First-principles data

Formula & Space group & Functional & Result \\
\hline
RuMg$_2$Sr$_3$O$_3$ & P4/nmm, #129 & r²SCAN & magnetization M 0.00 μB per atom \\
RaBON & R3c, #161 & G0W0 from r²SCAN & calculated G₀W₀ gap 4.17 eV \\
PbBaSe$_2$ & C2/c, #15 & r²SCAN & rigidity modulus 17 GPa; E-modulus 44 GPa \\
Al$_9$Sr$_2$ & R-3c, #167 & r²SCAN & E$_{form}$ -0.18 eV atom⁻¹ \\
MgInO$_5$P & Pnma, #62 & r²SCAN+rVV10 & rigidity modulus 53 GPa; E-modulus 139 GPa \\
Cd$_3$Pt$_5$ & P4/mmm, #123 & r²SCAN & mean atomic volume 16.5 Å³ per atom \\
BeCuAgSiTe$_4$ & P2, #3 & HSE06+D3 & calculated lowest direct bandgap 1.70 eV; calculated band gap with SOC 1.41 eV; mass per unit volume 5.92 g/cm³; decomposition energy ΔE$_d$ (compound minus competing phases) 7 meV/atom \\
Cr$_2$CuN$_3$ & R-3m, #166 & r²SCAN & mass per unit volume 5.83 g/cm³; decomposition energy ΔE$_d$ (compound minus competing phases) 259 meV/atom; E$_{coh}$ 4.52 eV atom⁻¹; D(E$_F$) 0.55 per eV per atom \\